1. La3Ru2Cu4 in C2/m: r2SCAN minimum atomic pair distance r_min 2.405 angstrom
2. Pt2AgB in P21/m: r2SCAN minimum atomic pair distance r_min 2.177 angstrom
3. Ni4ZnO5 in C2/m: PBEsol (remark: not the ground state) minimum atomic pair distance r_min 2.055 angstrom
4. Pd3Se4 in C2/m: r2SCAN minimum atomic pair distance r_min 2.530 angstrom
5. MgCd2Te3 in Cc: HSE06 minimum atomic pair distance r_min 2.797 angstrom
6. Ca3YZr2N6 in C2/m: r2SCAN minimum atomic pair distance r_min 2.262 angstrom
7. GaAlBAs3 in Cm: HSE06 minimum atomic pair distance r_min 2.078 angstrom
8. Co2Ag3Al3 in Cm: PBEsol minimum atomic pair distance r_min 2.412 angstrom
9. Ag2GaAl6 in C2/m: r2SCAN minimum atomic pair distance r_min 2.807 angstrom
10. ScHf5C6 in C2/m: r2SCAN minimum atomic pair distance r_min 2.295 angstrom
11. Au2Ag3Zn6 in C2/m: r2SCAN minimum atomic pair distance r_min 2.546 angstrom
12. Au8InSn2 in C2/m: PBEsol minimum atomic pair distance r_min 2.859 angstrom
13. ordered In0.6Ga0.4As in C2: r2SCAN minimum atomic pair distance r_min 2.458 angstrom
14. Zr8C3N2 in C2/m: r2SCAN minimum atomic pair distance r_min 2.251 angstrom
15. Au3Ag2In2 in C2/m: PBEsol minimum atomic pair distance r_min 2.868 angstrom
16. Pt5Ge in C2/m: r2SCAN minimum atomic pair distance r_min 2.489 angstrom